First-principles data

compound	space group	system	theory	remark	result
AsCsH	C2/m	-	PBEsol+D3(BJ)	doubtful: it includes the strain energy of another functional's geometry	heat of formation -0.30 eV/atom
MgNi2	Fd-3m	-	r2SCAN	-	cell parameter a 6.737 Å; mass per unit volume 6.156 g/cm3; nearest-neighbor distance averaged over all atoms 2.519 Å
VNiSi	P63/mmc	-	SevenNet-l3i5 (machine-learned potential)	-	Hill-averaged shear modulus GH 87.73 GPa; VRH Young's modulus 238.5 GPa; total energy with respect to the Pnma structure 61.88 meV per atom; ν_VRH 0.359; longitudinal wave speed cL in a polycrystal 7.936 km s⁻¹; isotropic aggregate VS 3.722 km s⁻¹
MgMn3Te4	P-43m	-	r2SCAN	not the ground state; doubtful: the pseudopotential, basis or grid may have caused an error	softest optical mode frequency at q = 0 (negative if unstable) -89.11 cm⁻¹
RhTa	P4/nmm	-	vdW-DF3-opt1	-	volume 15.9 Å³/atom
Al2Ga2N3P	Cm	-	PET-OMat-S (machine-learned potential)	-	volume 13.3 Å³/atom
Zn2InBi2	I4/mmm	-	PBEsol	-	D(E) averaged from about 0.2 eV below to about 0.2 eV above EF 0.370 states/eV per atom; Hill-averaged shear modulus GH 10.92 GPa; VRH Young's modulus 30.01 GPa; elastic stiffness c11 51.68 GPa; elastic stiffness c12 35.95 GPa; elastic stiffness c13 31.97 GPa
C14H14N4O4	P-1	at 2 GPa	HSE06+D3(BJ)	-	computed minimum direct band gap 3.136 eV